1. Ge4Te3Se (R3m): r²SCAN+rVV10 theoretical least direct gap slope with log volume 3.28 eV, hydrostatic bulk modulus 34.7 GPa
2. SiP2Se6 (#146): r²SCAN+rVV10 shifted to the HSE06 gap theoretical onset above band gap 0.22 eV, onset of direct absorption at 10 per μm 2.36 eV, direct absorption at 589 nm 2.0 per μm, efficiency of an ideal solar cell 0.5 μm thick by direct absorption 20.7 %
3. BaCaNiF7 (P21/c): r²SCAN+U shifted to the HSE06 gap refractive index at 589 nm (at 21° from a) 1.54, refractive index at 589 nm (along b) 1.61, refractive index at 589 nm (at 24° from c) 1.66
4. Ba3MnPu2O9 (barium manganese plutonium oxide) (#150): r²SCAN+U net moment 0.00 μB per atom
5. HfVO4 (hafnium vanadium oxide) (#13): r²SCAN+U bulk modulus 245 GPa
6. Na2BaFeV2O8 (C2/m): r²SCAN+U site moments (Fe) 3.46 μB, site moments (V) 0.04 μB
7. Sc3NiCu2Zn3 intermetallic (#189): DFT (r2SCAN) electrons per atom (filled shells, Zn 3d) 9.9, band centre from the Fermi level (filled shells, Zn 3d) -7.26 eV
8. Sr3Au4Al2 (C2/m): DFT (r2SCAN) states at the Fermi level per eV per atom of its element (Sr 4d) 0.56, states at the Fermi level per eV per atom of its element (Au 5d) 0.076, states at the Fermi level per eV per atom of its element (Al 3p) 0.93
9. LaPtZn4 (Pmma): DFT (r2SCAN) plasma frequency 3.93 eV, rms Fermi velocity 4.70 ×10⁵ m/s, resistivity times mean free path 16.6 ×10⁻¹⁶ Ω m², lowest plasma frequency 3.28 eV, highest plasma frequency 4.97 eV, resistivity times mean free path along best axis 11.2 ×10⁻¹⁶ Ω m²
10. cubic NaSbO3 (#227): DFT (r2SCAN) energy of formation -1.75 eV per atom
11. CaY3Ag4 intermetallic (#123): DFT (r2SCAN) width of hyperbolic range 0.00 eV, mean interband ε2 from 800 to 2500 nm 29
12. V3CoRh2 intermetallic (#65): DFT (r2SCAN) nearest neighbours (V–Co) 2.51 Å, nearest neighbours (V–Rh) 2.58 Å